r²SCAN+D3(BJ) run on monoclinic ordered PtS0.75Se1.25 in Pm, 2D form, 2 layers (remark: doubtful) finished: VBM depth below vacuum = 5.35 eV
HLE17 run on Pb3CdSSe3, 2D form (remark: doubtful) finished: VBM depth below vacuum = 5.82 eV
DFT-LDA run on Tl5BiTe4 in C2/m, (100) surface, 9.6 Å film finished: VBM depth below vacuum = 4.06 eV
r²SCAN+rVV10 run on FeSeS in P21/c, (010) surface, 8.3 Å film finished: VBM depth below vacuum = 5.14 eV
r²SCAN+D4 run on CaTlBr3, 2D form finished: VBM depth below vacuum = 6.77 eV
r2SCAN meta-GGA run on Ca4MgTe5 in R-3m, (11-20) surface, 4.4 Å film finished: VBM depth below vacuum = 5.03 eV
HSE06 hybrid DFT run on antimony sulfide, neutral S vacancy defect (Vac_{S}) (site 2 of 3) in a sheet, 30-atom cell (remark: doubtful) finished: VBM depth below vacuum = 4.98 eV
r²SCAN+D3(BJ)-ATM run on monoclinic InGeS3 in C2/m, 2D form, 2 layers finished: VBM depth below vacuum = 5.86 eV
HISS run on trigonal SrPtPoO6(11-20) slab in P312, 8.1 Å film finished: VBM depth below vacuum = 7.22 eV
HISS+SOC run on HfSn2S2Se4 in C2/m, sheet, 2 layers finished: VBM depth below vacuum = 6.67 eV
r²SCAN+D3(BJ)-ATM run on tetragonal B3N2P(100) slab in I-4m2, 5.5 Å film finished: VBM depth below vacuum = 4.52 eV
rVV10 run on Ca2PbI6 in P-31m, sheet, 1 layer finished: VBM depth below vacuum = 6.58 eV
N12-SX run on orthorhombic CdSn2S3 in Imm2, 2D form, 1 layer (remark: doubtful: this k-mesh is coarse for a metal) finished: VBM depth below vacuum = 4.68 eV
r2SCAN meta-GGA run on MgHg2Zn2Te5 in Imm2, (100) surface, 4.4 Å film finished: VBM depth below vacuum = 5.27 eV
HSE12s run on TiSnS3Se, neutral Sn antisite on the Ti site (Sn_{Ti}) (next to 4 S and 2 Se) in a sheet, 36-atom cell (remark: doubtful) finished: VBM depth below vacuum = 6.61 eV
r2SCAN meta-GGA run on orthorhombic Ga3PAs2(010) slab in Cmc21, 10.2 Å film finished: VBM depth below vacuum = 5.13 eV